Computed values

Within r²SCAN, largely disordered CdTl on amorphous HfO2 with 7 O/nm² between them (remark: a learned potential made the glass; this method failed its lab check) is found to have an effective work function of 5.050 eV.
crystalline HfTaN2 on amorphous Al2O3 with 2 O/nm² between them was studied in r²SCAN (remark: a learned potential made the glass; this method failed its lab check), where its effective work function equals 5.282 eV.
Within r²SCAN, HfO2 with a crystalline Hf3Ti metal gate, with 4.5 interfacial O atoms per nm² (remark: a learned potential made the glass; this method failed its lab check) is found to have an effective work function of 3.496 eV.
Within r²SCAN, ZrO2 with a largely disordered TiZn metal gate (remark: a learned potential made the glass; this method failed its lab check) is found to have an effective work function of 3.703 eV.
Within r²SCAN, HfO2 with a largely disordered Zn metal gate, with 4.5 interfacial O atoms per nm² (remark: a learned potential made the glass; this method failed its lab check) is found to have an effective work function of 4.283 eV.
crystalline Pd on amorphous ZrO2 with 4.5 O/nm² between them was studied in r²SCAN (remark: a learned potential made the glass; this method failed its lab check), where its effective work function equals 5.873 eV.
SiO2 with an InMo metal gate was studied in r²SCAN (remark: a learned potential made the glass), where its effective work function equals 4.239 eV, its work function of the parted electrode equals 4.222 eV and its unrelaxed work of separation equals 0.077 J/m².
Within r²SCAN, HfO2 with a Sb3Ir metal gate (remark: a learned potential made the glass; this method failed a lab check: effective work function on HfO₂) is found to have an effective work function of 4.684 eV.
ZrO2 with a Pt3Co metal gate was studied in r²SCAN (remark: a learned potential made the glass; this method failed a lab check: effective work function on HfO₂), where its effective work function equals 4.946 eV.
Within r²SCAN, Al2O3 with a crystalline Nb3W metal gate, with 4.5 interfacial O atoms per nm² (remark: a learned potential made the glass; this method failed its lab check) is found to have an effective work function of 4.076 eV.
crystalline W3AlN4 on amorphous HfO2 with 7 O/nm² between them was studied in r²SCAN (remark: a learned potential made the glass; this method failed its lab check), where its effective work function equals 4.767 eV.
Tl3W on amorphous HfSiO4 was studied in r²SCAN (remark: a learned potential made the glass; this method failed a lab check: effective work function on HfO₂), where its effective work function equals 4.005 eV.
SiO2 with a TiY metal gate was studied in r²SCAN (remark: a learned potential made the glass), where its effective work function equals 3.142 eV and its work function of the parted electrode equals 2.807 eV.
HfSiO4 with a crystalline Pt3Ti metal gate, with 7 interfacial O atoms per nm² was studied in r²SCAN (remark: a learned potential made the glass; this method failed its lab check), where its effective work function equals 6.202 eV.
Within r²SCAN, crystalline MoNbC2 on amorphous ZrO2 with 2 O/nm² between them (remark: a learned potential made the glass; this method failed its lab check) is found to have an effective work function of 3.832 eV.
Al2O3 with a Be metal gate was studied in r²SCAN (remark: a learned potential made the glass; this method failed a lab check: effective work function on HfO₂), where its effective work function equals 3.628 eV.
Within r²SCAN, ZrO2 with a PdSi3 metal gate (remark: a learned potential made the glass; this method failed a lab check: effective work function on HfO₂) is found to have an effective work function of 3.856 eV.
Nb3Mo on amorphous SiO2 was studied in r²SCAN (remark: a learned potential made the glass), where its effective work function equals 3.942 eV and its work function of the parted electrode equals 3.849 eV.
Within r²SCAN, HfO2 with an AgPt metal gate (remark: a learned potential made the glass; this method failed a lab check: effective work function on HfO₂) is found to have an effective work function of 4.416 eV.
Within r²SCAN, ZrO2 with a crystalline MoPt metal gate, with 4.5 interfacial O atoms per nm² (remark: a learned potential made the glass; this method failed its lab check) is found to have an effective work function of 4.849 eV.
Within r²SCAN, HfO2 with a largely disordered SrW metal gate (remark: a learned potential made the glass; this method failed its lab check) is found to have an effective work function of 3.294 eV.
Within r²SCAN, Al2O3 with a V3Ta metal gate (remark: a learned potential made the glass; this method failed a lab check: effective work function on HfO₂) is found to have an effective work function of 3.794 eV.
ZrO2 with a Rh3Hf metal gate was studied in r²SCAN (remark: a learned potential made the glass; this method failed a lab check: effective work function on HfO₂), where its effective work function equals 4.404 eV.
Al2O3 with a HfSn metal gate was studied in r²SCAN (remark: a learned potential made the glass; this method failed a lab check: effective work function on HfO₂), where its effective work function equals 3.952 eV.